Calculated properties

Within r2SCAN molecular dynamics, the recoil ejection of HCl from the surface of a-HfO₂, initially bare, after adding HCl at 10.0 nm⁻² (kick along the outward normal to the group HCl as a whole, which has no covalent bonds to the surface and whose Cl lies 1.31 Å below the highest atom, 1.19 nm² cell at 0 K, one trajectory after a recoil of 0.4014 eV) (remark: may be off, as the trajectory didn't conserve energy well; a learned potential made the glass) is found to have a potential energy gained by the system at time 35.8 fs of 0.05 eV, a potential energy gained by the system at time 74.8 fs of 0.13 eV, a potential energy gained by the system at time 119.8 fs of 0.18 eV, a potential energy gained by the system at time 169.3 fs of 0.22 eV, a potential energy gained by the system at time 224.8 fs of 0.24 eV and a potential energy gained by the system at time 286.3 fs of 0.26 eV.